LAK on r2SCAN geometries predicts that an O atom (bonded to 1 In and 2 Ga; 2.85 Å from the defect) at an O vacancy holding one H (charge +1; as H on metal; the missing O was bonded to 2 Ga and 1 Zn; nearest metals Ga at 1.8 Å, Ga at 1.9 Å, Zn at 2.6 Å, Zn at 3.0 Å and Zn at 3.2 Å) in amorphous InGaZnO4 with a low mass density of 5.24 g cm⁻³ (remark: such values missed their lab check; a learned potential made the glass) has a quadrupole coupling C_Q of ¹⁷O of 6.41 MHz.